With r2SCAN and r2SCAN+rVV10, we obtain for BiSbTeSe2 [R3m] a highest polar LO phonon frequency of 189 1/cm.
With r2SCAN+rVV10, we obtain for CHF$_{2}$KO$_{4}$S$_{2}$ [No. 14] (remark: without LO-TO splitting) a highest Γ-point phonon frequency of 3184 1/cm.